Crystal & Symmetry & System & Method & Valence band maximum below the vacuum level [eV] \\
\hline
Cd$_{2}$SeTe (11$\bar{2}$0) & R3m & d$_{slab}$ = 8.9 Å & HSE06@PBE & 5.9 \\
Ga2AlAs2Sb & Cm & (010) surface, 4.2 Å film & DFT (LDA) & 5.3 \\
O$_{6}$Pb$_{2}$TiZr (010) & Amm2 & d$_{slab}$ = 16.0 Å & DFT (LDA) & 5.8 \\
rocksalt OSr (110) & Fm$\bar{3}$m & d$_{slab}$ = 5.4 Å & DFT (LDA) & 3.1 \\